Simulation summary

Zr₆WPt (I4/mmm), at p = 4.5 GPa; DFT (r2SCAN); volume: 20.0 Å³ per atom
Ca₂Ag₃La (P4/mmm), with the lattice vectors of Ca₂Mg₃La; SCAN+rVV10; electronic density of states near the Fermi level (within about 0.2 eV): 0.721 states/eV per atom
CaIr₂O₆ (P3̄1m); hybrid DFT (HSE06) (remark: doubtful); formation energy per atom: -1.19 eV per atom
TaAgPtZn (I-4m2); DFT (PBEsol) (remark: without LO-TO splitting); highest Γ-point phonon frequency: 174 cm⁻¹
Mg₂Ge₂PBiAs₂ (C2); DFT (PBEsol); bulk elastic modulus: 51 GPa
LaInGa (P3m1); hybrid DFT (HSE06); elastic-constant Debye temperature T_D: 286.5 K
ceria (CeO2) (Fm-3m); PBEsol+D4; computed bandgap energy: 2.01 eV [measured: band gap = 3.15 eV]
In2MnCuF6 (Fm-3m); MACE-MPA-0 (machine-learned potential); lowest zone-centre optic mode frequency (negative when imaginary): -62.90 cm⁻¹